Computed values

r2SCAN run on Pt₆BBi₂ (space group C2/m, monoclinic) finished: formation energy = -0.1 eV per atom
r2SCAN run on ScNb₂Mn₉ (space group C2/m, monoclinic) finished: formation energy = 0.0 eV per atom
r2SCAN run on Li4PdHfO6 (space group C2) finished: formation energy = -2.2 eV per atom
r2SCAN run on TlUO₃F (space group P2₁/m, monoclinic) finished: formation energy = -2.8 eV per atom
r2SCAN run on Zr₂Pd₃Al (space group P6₃/mmc, hexagonal) finished: formation energy = -0.7 eV per atom
r2SCAN run on ordered Mg₃.₅Zn₀.₅Pd (space group P3m1, trigonal) finished: formation energy = -0.3 eV per atom
r2SCAN+rVV10 run on Li₂YNpCl₈ (space group P2/m, monoclinic) finished: formation energy = -2.4 eV per atom
r2SCAN run on MgNiAu₂ (space group P4/mmm, tetragonal) finished: formation energy = -0.3 eV per atom
r2SCAN run on SrPd₂F₈ (space group C2/m, monoclinic) finished: formation energy = -2.2 eV per atom
r2SCAN+rVV10 run on Ra₂CeS₄ (space group Pbam, orthorhombic) finished: formation energy = -2.2 eV per atom
r2SCAN run on Mg₅Sn₂Si₂ (space group Cmce, orthorhombic) finished: formation energy = -0.1 eV per atom
r2SCAN run on Ca2ZnRhO6 (space group P21/c) finished: formation energy = -1.9 eV per atom
r2SCAN run on Dy₃CuGeS₇ (space group P6₃, hexagonal) finished: formation energy = -1.7 eV per atom
r2SCAN run on MnFeRuGa (space group Cm, monoclinic) finished: formation energy = -0.2 eV per atom
r2SCAN run on ordered Ba₀.₅Sr₀.₅Mg₂ (space group F4̄3m, cubic) finished: formation energy = -0.1 eV per atom
r2SCAN run on B2 NiAl (space group Pm-3m) finished: formation energy = -0.7 eV per atom [lab value: formation enthalpy = -118.4 kJ/mol, or -0.6136 eV/atom (cubic, 298 K)]
r2SCAN+U run on NiGeAsO₆ (space group P3̄1c, trigonal) finished: formation energy = -1.4 eV per atom
r2SCAN run on Ca₂AuGeSi₂ (space group Fmmm, orthorhombic) finished: formation energy = -0.7 eV per atom
r2SCAN run on Pd₆ZnSi (space group I4/mmm, tetragonal) finished: formation energy = -0.4 eV per atom
r2SCAN run on KNa₂NiO₂ (space group P2₁/c, monoclinic) finished: formation energy = -1.2 eV per atom
r2SCAN run on Cs₂RhAgH₆ (space group P3̄m1, trigonal) finished: formation energy = -0.3 eV per atom
r2SCAN+rVV10 run on BaSr₂As (space group R3m, rhombohedral) finished: formation energy = -0.8 eV per atom
r2SCAN run on Fe₃Zn₄ (space group I4/mmm, tetragonal) finished: formation energy = 0.0 eV per atom
r2SCAN run on Ba₂Au₆GaBi (space group C2/m, monoclinic) finished: formation energy = -0.5 eV per atom